Simulation summary

When NaLuO2 (space group No. 166) is calculated with HSE06, the calculated least direct gap is 5.58 eV.